Calculated properties

In2Cu (Fm-3m), at 20 GPa, started as I4/mmm; MACE-MPA-0 (machine-learned potential); enthalpy relative to the Fm-3m structure: 0.00 meV/atom